Calculated properties

At the PBEsol level, anatase-phase TiO<sub>2</sub> in which 2 Y and 1 W replace Ti atoms in a cell of 16 formula units (lowest arrangement found, stress-free) (remark: the same calculation in r2SCAN+rVV10 missed its lab check; the rutile cell can't hold a distortion that may lower it; these methods wrongly put other TiO2 phases below rutile) shows a ΔE<sub>tot</sub> w.r.t. the rutile-type phase of -46.3 meV per formula unit.
At the HSE06 on r2SCAN+rVV10 geometries level, anatase-phase TiO<sub>2</sub> in which 1 Y and 1 P replace Ti atoms in a cell of 16 formula units (lowest arrangement found, stress-free) (remark: the same calculation in r2SCAN+rVV10 missed its lab check; the rutile cell can't hold a distortion that may lower it; these methods wrongly put other TiO2 phases below rutile) shows a ΔE<sub>tot</sub> w.r.t. the rutile-type phase of -89.1 meV per formula unit.